First-principles data

At the DFT-PBEsol level, cubic ordered Al0.25In0.75P in P-43m shows a polycrystalline transverse sound velocity of 2.865 km s⁻¹ and a Debye temperature ΘD from the average sound velocity of 329.8 K.